Computed values

[HSE06 on r2SCAN geometries] reduced-density amorphous InGaZnO₄ (ρ = 4.75 g cm⁻³), Ga atom (bonded to 4 O; 3.79 Å from the defect) at interstitial H (charge -1; as a hydroxyl; nearest metals Zn at 2.4 Å, Zn at 2.4 Å, Zn at 2.5 Å, Zn at 2.5 Å and Ga at 2.6 Å) (remark: such values missed their lab check; a learned potential made the glass; it may ionize in a larger cell; metals trap two of the electrons, and in HSE06 such forms are almost never as stable as charge +1; the sign means little, as η is near 1): C_Q(⁷¹Ga) = -14.4 MHz